- SnPbTe₂ in R-3m, rhombohedral, neutral Sn-site vacancy (VSn): r²SCAN+rVV10 change in total cell magnetization due to one vacancy 0.00 μB
- Hf₄AsN₄Te in P-3m1, trigonal: r2SCAN V/N 15.8 Å^3/atom
- Ag₂BaO₂ in I4₁/amd, tetragonal: r²SCAN+rVV10 V/N 18.1 Å^3/atom
- Ni₁₄VSi in Pmmm, orthorhombic: r2SCAN theoretical density 8.77 g cm⁻³, ΔE vs. competing phases 64 meV atom⁻¹, cohesive energy 4.76 eV atom⁻¹, Fermi-level density of states 1.12 per eV per atom
- Ir₂Ru₃V in P-62m, hexagonal: r2SCAN mean energy for a set of vacant lattice sites 2.86 eV
- LiTi2Ta6Nb10C15S6 in P31m: r2SCAN bulk modulus 127 GPa
- La2MgScSiN5 in P-1: r²SCAN+rVV10 V/N 13.1 Å^3/atom
- Ca2CO4 in Pnma: HSE06 computed band gap E_g 7.17 eV